## magnesium and silicon co-doped Al0.67Sc0.33N, hexagonal BN-like polymorph with planarity enforced, 8.33% and 8.33% of cation sites respectively, σ = 0, single SQS configuration, Al24Sc16Si4Mg4N48
r2SCAN+rVV10 results
effective coordination number (ECN) of Mg: 4.7
average bond length of Mg: 2.104 angstrom
effective coordination number (ECN) of N: 4.4
average bond length of N: 2.004 angstrom